DFT results

Formula  Symmetry  Method  Result
MgInAlS4  I-4  DFT-r2SCAN  average self-force constant of Mg 107 N/m; average self-force constant of In 165 N/m; average self-force constant of Al 215 N/m; average self-force constant of S 143 N/m
CrSnMoO6  P4_2nm  r2SCAN+U  average self-force constant of Cr 344 N/m; average self-force constant of Sn 403 N/m; average self-force constant of Mo 483 N/m; average self-force constant of O 239 N/m
LiHoSe2  R-3m  DFT-r2SCAN  average self-force constant of Li 14 N/m; average self-force constant of Ho 127 N/m; average self-force constant of Se 93 N/m
Ba2LaMnSe5  Cmc2_1  r2SCAN+rVV10  average self-force constant of Ba 64 N/m; average self-force constant of La 108 N/m; average self-force constant of Mn 116 N/m; average self-force constant of Se 73 N/m
AgZnMn4Se8  F-43m  DFT-r2SCAN  average self-force constant of Ag 75 N/m; average self-force constant of Zn 75 N/m; average self-force constant of Mn 115 N/m; average self-force constant of Se 96 N/m
ferroelectric orthorhombic HfO2  -  DFT-r2SCAN  average self-force constant of Hf 362 N/m; average self-force constant of O 230 N/m
UO2(O2)·4H2O  C2/c  r2SCAN+rVV10  average self-force constant of U 784 N/m; average self-force constant of O 392 N/m; average self-force constant of H 248 N/m
PbThI6  P-31c  r2SCAN+rVV10  average self-force constant of Pb 50 N/m; average self-force constant of Th 152 N/m; average self-force constant of I 46 N/m
AgFeCr4Se8  F-43m  DFT-r2SCAN  average self-force constant of Ag 80 N/m; average self-force constant of Fe 124 N/m; average self-force constant of Cr 153 N/m; average self-force constant of Se 129 N/m
Ag2TeO4  C2/m  DFT-r2SCAN  average self-force constant of Ag 86 N/m; average self-force constant of Te 599 N/m; average self-force constant of O 191 N/m
tetragonal FeS  -  r2SCAN+rVV10  average self-force constant of Fe 162 N/m; average self-force constant of S 148 N/m
SrGeF  R-3m  DFT-r2SCAN  average self-force constant of Sr 93 N/m; average self-force constant of Ge 126 N/m; average self-force constant of F 63 N/m
NiGe(BO3)2  R-3  r2SCAN+U  average self-force constant of Ni 183 N/m; average self-force constant of Ge 431 N/m; average self-force constant of B 629 N/m; average self-force constant of O 378 N/m
Ba3CaMo2O9  C2  r2SCAN+U  average self-force constant of Ba 86 N/m; average self-force constant of Ca 191 N/m; average self-force constant of Mo 506 N/m; average self-force constant of O 172 N/m
double perovskite Y2CoMnO6  -  r2SCAN+U  average self-force constant of Y 213 N/m; average self-force constant of Co 204 N/m; average self-force constant of Mn 460 N/m; average self-force constant of O 188 N/m
C18H20CuN4O6  P-1  r2SCAN+rVV10  average self-force constant of N 619 N/m; average self-force constant of H 228 N/m; average self-force constant of Cu 217 N/m; average self-force constant of C 814 N/m; average self-force constant of O 428 N/m